Q: What does DFT (LDA) give for monoclinic LiO8 (Cm)?
A: The D(E) averaged from about 0.2 eV below to about 0.2 eV above E_F is 0.252 states/eV per atom.

Q: What does MS2 give for tetragonal LaAu2Pb2 (I4/mmm)?
A: The D(E) averaged from about 0.2 eV below to about 0.2 eV above E_F is 0.342 states/eV per atom.

Task: estimate the vdW-DF2 result for hexagonal AuAl (P63/mmc).
Answer: D(E) averaged from about 0.2 eV below to about 0.2 eV above E_F 0.345 states/eV per atom and average v_F 10.84 10⁵ m/s

Task: estimate the TM result for tetragonal VCu (P4/mmm) (remark: doubtful).
Answer: D(E) averaged from about 0.2 eV below to about 0.2 eV above E_F 1.212 states/eV per atom

Task: estimate the DFT-HSE06 result for cubic BaFeO3 (Pm-3m) (+1.2% biaxial strain in the (111) plane).
Answer: D(E) averaged from about 0.2 eV below to about 0.2 eV above E_F 0.094 states/eV per atom, spin polarization near E_F 99.98 %, largest single-site spin moment (m_max) 3.749 Bohr magnetons, strain-induced change in total energy 3.792 meV atom⁻¹ and mean in-plane stress σ_∥ (positive = tensile) 4.048 GPa

Q: What does DFT (LDA) give for tetragonal Ti2VCN2 (I4/mmm) (cell parameters taken from Ti2HfCN2)?
A: The D(E) averaged from about 0.2 eV below to about 0.2 eV above E_F is 0.483 states/eV per atom.

Q: What does WC give for tetragonal MoGeP (P4/nmm)?
A: The D(E) averaged from about 0.2 eV below to about 0.2 eV above E_F is 0.776 states/eV per atom.

Task: estimate the r²SCAN+rVV10 result for orthorhombic PtNiCuAl3 (Amm2).
Answer: D(E) averaged from about 0.2 eV below to about 0.2 eV above E_F 0.302 states/eV per atom

Q: What does DFT (LDA) give for tetragonal YAg2In4 (P4/mmm)?
A: The D(E) averaged from about 0.2 eV below to about 0.2 eV above E_F is 0.375 states/eV per atom.

Task: estimate the N12 result for monoclinic TaTi3C2 (Pm).
Answer: D(E) averaged from about 0.2 eV below to about 0.2 eV above E_F 0.691 states/eV per atom

Q: What does SCAN give for cubic RuCuTi2 (Fm-3m)?
A: The D(E) averaged from about 0.2 eV below to about 0.2 eV above E_F is 0.703 states/eV per atom and the average v_F is 3.245 10⁵ m/s.

Task: estimate the DFT-r2SCAN result for monoclinic ZrNbW2C2 (Pm).
Answer: D(E) averaged from about 0.2 eV below to about 0.2 eV above E_F 0.382 states/eV per atom, free-carrier plasma energy averaged over all directions 3.874 eV and direction-averaged ρλ 16.15 10⁻¹⁶ Ω m²